Simulation summary

Formula, Symmetry, Functional, Result
SrCa4(PO4)3F, "P21/m, monoclinic", HSE06, calculated least direct gap 7.35 eV
RbNbF6, "R-3, rhombohedral", HSE06, calculated band gap 7.62 eV